## Hf2AuIn [I4/mmm, No. 139]
PET-OMat-S (machine-learned potential) results
arithmetic mean of the Voigt and Reuss shear moduli: 39.67 GPa
Hill Young's modulus EH: 106.7 GPa
elastic stiffness c11: 136.0 GPa
elastic stiffness c12: 95.52 GPa
elastic stiffness c13: 102.3 GPa
elastic stiffness c33: 173.2 GPa

## Zr2PtCo3Si2Ge2 [Pmm2, No. 25], m/n superlattice, m = 1, n = 1
MACE-MPA-0 (machine-learned potential) results
arithmetic mean of the Voigt and Reuss shear moduli: 58.02 GPa
Hill Young's modulus EH: 157.0 GPa
maximum phonon frequency at Γ (simulation cell): 422.8 cm^-1
isotropic Poisson ratio (VRH): 0.353
polycrystalline P-wave velocity: 5.493 km/s
isotropic aggregate VS: 2.617 km/s

## Ti4SnSb [P-3m1, No. 164], m/n superlattice, m = 2, n = 2
SevenNet-0 (machine-learned potential) results
arithmetic mean of the Voigt and Reuss shear moduli: 18.49 GPa
Hill Young's modulus EH: 52.52 GPa
isotropic Poisson ratio (VRH): 0.420
polycrystalline P-wave velocity: 4.558 km/s
isotropic aggregate VS: 1.691 km/s
Debye temperature (elastic): 216.1 K

## Sc6Ru4FeCo [Pmma, No. 51], m/n superlattice, m = 2, n = 2
PET-OMat-S (machine-learned potential) results
arithmetic mean of the Voigt and Reuss shear moduli: 42.64 GPa
Hill Young's modulus EH: 113.3 GPa
isotropic Poisson ratio (VRH): 0.329
polycrystalline P-wave velocity: 4.997 km/s
isotropic aggregate VS: 2.523 km/s
Debye temperature (elastic): 332.2 K

## Rh2Ag [P-3m1, No. 164]
MACE-MPA-0 (machine-learned potential) results
arithmetic mean of the Voigt and Reuss shear moduli: 67.64 GPa
Hill Young's modulus EH: 178.9 GPa
elastic stiffness c11: 299.2 GPa
elastic stiffness c12: 123.5 GPa
elastic stiffness c13: 97.68 GPa
elastic stiffness c33: 281.3 GPa

## NaCuMnTeSe [P3m1, No. 156], m/n superlattice, m = 1, n = 1
PBEsol results
arithmetic mean of the Voigt and Reuss shear moduli: 16.86 GPa
Hill Young's modulus EH: 44.05 GPa
elastic stiffness c11: 71.03 GPa
elastic stiffness c12: 32.46 GPa
elastic stiffness c13: 21.79 GPa
elastic stiffness c33: 53.24 GPa

## TaTiIr2Rh2Zn2 [P-4m2, No. 115], m/n superlattice, m = 1, n = 1
PET-OMat-S (machine-learned potential) results
arithmetic mean of the Voigt and Reuss shear moduli: 75.42 GPa
Hill Young's modulus EH: 202.5 GPa
isotropic Poisson ratio (VRH): 0.343
polycrystalline P-wave velocity: 4.847 km/s
isotropic aggregate VS: 2.372 km/s
Debye temperature (elastic): 323.7 K

## CsRbCaMgSb2 [Pmm2], 1 + 1 superlattice
r2SCAN results
arithmetic mean of the Voigt and Reuss shear moduli: 10.56 GPa
Hill Young's modulus EH: 26.91 GPa
isotropic Poisson ratio (VRH): 0.274
polycrystalline P-wave velocity: 3.013 km/s
isotropic aggregate VS: 1.682 km/s
Debye temperature (elastic): 164.4 K